DFT results

Calculations on the Ge_i defect in diamond-cubic germanium (at the measured lattice, charge +1, spin 1/2, about Cs symmetry, nucleus: Ge with 4 Ge at 2.41 to 2.55 Å, part of the defect and with the most spin) with DD-PBE0 on HSE06 geometries (remark: this charge is never the stable one; the isotropic part lacks core polarization) yield an isotropic ⁷³Ge hyperfine constant of -58.5 MHz and a ⁷³Ge axial hyperfine parameter b (defined by A∥ = a + 2b) of -17.6 MHz.

Calculations on the (V_Si–P_Si) defect complex in zincblende Si0.5Ge0.5 (an ordered alloy, charge 0, spin 1/2, about C1 symmetry, nucleus: Ge with 1 P at 2.44 Å and 2 Si at 2.48 to 2.49 Å, 3.48 Å from the atom with the most spin) with DD-PBE0 on HSE06 geometries (remark: the ground state is unsure; rough, as it's sensitive to the k-mesh; the isotropic part lacks core polarization) yield an isotropic ⁷³Ge hyperfine constant of -43.2 MHz and a ⁷³Ge axial hyperfine parameter b (defined by A∥ = a + 2b) of -0.78 MHz.

Calculations on the N_O defect in rutile germanium oxide [P4_2/mnm, #136] (charge +2, spin 1/2, about C1 symmetry, nucleus: Ge with 5 O at 1.76 to 2.18 Å and 1 N at 1.86 Å, 1.86 Å from the atom with the most spin) with r2SCAN on HSE06 geometries (remark: this charge is never the stable one; the isotropic part lacks core polarization) yield an isotropic ⁷³Ge hyperfine constant of 14.8 MHz and a ⁷³Ge axial hyperfine parameter b (defined by A∥ = a + 2b) of 0.17 MHz.

With PBEsol on HSE06 geometries, we obtain for the (N_i–Ge_Si) defect complex in diamond cubic elemental silicon (charge 0, spin 1/2, about Cs symmetry, nucleus: Ge with 4 Si at 2.41 to 2.49 Å, part of the defect, 3.98 Å from the atom with the most spin) (remark: the isotropic part lacks core polarization) an isotropic ⁷³Ge hyperfine constant of 0.31 MHz and a ⁷³Ge axial hyperfine parameter b (defined by A∥ = a + 2b) of 0.00 MHz.

With DD-PBE0 on HSE06 geometries, we obtain for the (H_i–Ge_Si) defect complex in β-trisilicon tetranitride [P6_3/m, #176] (charge 0, spin 1/2, about Cs symmetry, nucleus: Ge with 3 N at 1.85 to 1.88 Å, part of the defect and with the most spin) (remark: this charge is never the stable one; the isotropic part lacks core polarization) an isotropic ⁷³Ge hyperfine constant of -551 MHz and a ⁷³Ge axial hyperfine parameter b (defined by A∥ = a + 2b) of -21.6 MHz.

Calculations on the (H_i–Ge_Al) defect complex in corundum (aluminium oxide) (charge -1, spin 1/2, about C3 symmetry, nucleus: Ge with 1 H at 1.48 Å and 3 O at 1.95 Å, part of the defect and with the most spin) with DD-PBE0 on HSE06 geometries (remark: the isotropic part lacks core polarization) yield an isotropic ⁷³Ge hyperfine constant of -1211 MHz and a ⁷³Ge axial hyperfine parameter b (defined by A∥ = a + 2b) of -16.9 MHz.

Calculations on Ge on N's site in wurtzite GaN [P63mc] (charge 0, spin 1/2, about C1 symmetry, nucleus: Ge with 4 Ga at 2.24 to 2.33 Å, part of the defect and with the most spin) with r2SCAN on HSE06 geometries (remark: the isotropic part lacks core polarization) yield an isotropic ⁷³Ge hyperfine constant of 8.68 MHz and a ⁷³Ge axial hyperfine parameter b (defined by A∥ = a + 2b) of -26.6 MHz.

With DD-PBE0 on HSE06 geometries, we obtain for the (Ge_Si–C_O) defect complex in alpha-quartz silicon dioxide (charge -1, spin 1/2, about C1 symmetry, nucleus: Ge with 3 O at 1.78 Å and 1 C at 1.82 Å, part of the defect, 1.82 Å from the atom with the most spin) (remark: the isotropic part lacks core polarization) an isotropic ⁷³Ge hyperfine constant of 31.3 MHz and a ⁷³Ge axial hyperfine parameter b (defined by A∥ = a + 2b) of -1.88 MHz.